orthorhombic ordered Mg₀.₅Zn₀.₅O (No. 26), substitutional platinum impurity at the zinc site, an ordered alloy, with the pure elements as reservoirs | r²SCAN with HSE06 band edges (remark: not checked against measurements) | defect formation energy at mid-gap 4.81 eV | thermodynamically stable charge state at EF = E_VBM + Eg/2 1 e
α-Al₂O₃(0001) (hydroxylated, bridging OH: 15.3 nm⁻²), band of the symmetric C-H stretch of CH3 bonded to Al (2 modes per cell) at the reacting site after the step O-SiMe3* + AlMe3 → O-AlMe2* + SiMe4 (earlier: SiMe3(NMe2) binds at O-H and loses NMe2 as HNMe2), 1.4 nm² cell | rev-vdW-DF2 (remark: the product may have lower forms) | d_avg of the bonds involved in the stretching mode 1.107 Å
bare monoclinic HfO2(001), O atom (bonded to C and Si, and to 2 Hf of the surface) of intact adsorbed Si(OEt)4, coverage 0.95 per nm² | HSE06 ΔSCF on r²SCAN+rVV10 geometries (remark: its lab check passed, but had no case like this; the surface is metastable, as it has a lower form; partly dissociated, with a bond stretched by over 18%; at best metastable, as a reacted form is lower) | O 1s binding energy (referenced to the vacuum level of the adsorbate-free surface, calibrated to one measured line) 537.61 eV | XPS chemical shift of O 1s from the substrate component 1.57 eV
association complex formed by WH₃(O)F and AlH₃ in the gas phase before they exchange ligands to yield WH₄(O) and AlH₂F, singlet | PW6B95-D3(BJ)//ωB97X-D3(BJ) (ωB97X-V for some structures) (remark: not checked against measurements) | H_rel (298 K, separated reactants as zero) -134.3 kJ/mol